Computed values

Formula	Space group	Method	Result
AuCuF6	#148	GGA-PBEsol	second-order elastic constant C44 24.67 GPa; ν_H 0.203; polycrystalline longitudinal sound velocity 3.045 km/s; transverse sound velocity v_t of the polycrystalline aggregate 1.858 km/s; Debye temperature (elastic) 252.7 K
Ga3AsSb2	P3m1	PET-OMAD-S (machine-learned potential)	second-order elastic constant C44 25.92 GPa; ν_H 0.266; Vickers hardness (empirical model) 4.410 GPa; polycrystalline longitudinal sound velocity 4.080 km/s; transverse sound velocity v_t of the polycrystalline aggregate 2.305 km/s; Debye temperature (elastic) 255.8 K
Ba2AuN	#166	MACE-MPA-0 (machine-learned potential)	second-order elastic constant C44 19.11 GPa; ν_H 0.314; polycrystalline longitudinal sound velocity 2.861 km/s; transverse sound velocity v_t of the polycrystalline aggregate 1.491 km/s; Debye temperature (elastic) 161.6 K
LaAgPdIn	#160	PET-OMat-S (machine-learned potential)	second-order elastic constant C44 23.80 GPa; ν_H 0.368; polycrystalline longitudinal sound velocity 3.295 km/s; transverse sound velocity v_t of the polycrystalline aggregate 1.504 km/s; Debye temperature (elastic) 174.9 K
ordered Zn0.5Hg0.5Se0.25Te0.75	#156	MACE-MPA-0 (machine-learned potential)	second-order elastic constant C44 14.37 GPa; ν_H 0.324; polycrystalline longitudinal sound velocity 3.111 km/s; transverse sound velocity v_t of the polycrystalline aggregate 1.588 km/s; Debye temperature (elastic) 167.1 K
AgIn2AsTe2	I-4m2	GGA-PBEsol	second-order elastic constant C44 22.48 GPa; ν_H 0.342; polycrystalline longitudinal sound velocity 3.461 km/s; transverse sound velocity v_t of the polycrystalline aggregate 1.697 km/s; Debye temperature (elastic) 180.0 K
Pt3Cu5	#166	GGA-PBEsol	second-order elastic constant C44 62.23 GPa; ν_H 0.349; polycrystalline longitudinal sound velocity 4.618 km/s; transverse sound velocity v_t of the polycrystalline aggregate 2.222 km/s; Debye temperature (elastic) 316.5 K
MgIrPtZn	#216	GGA-PBEsol	second-order elastic constant C44 113.8 GPa; free-carrier plasma energy averaged over all directions 6.481 eV; ⟨ρλ⟩ (orientational average) 10.82 10⁻¹⁶ Ω m²; ν_H 0.312; polycrystalline longitudinal sound velocity 4.524 km/s; transverse sound velocity v_t of the polycrystalline aggregate 2.365 km/s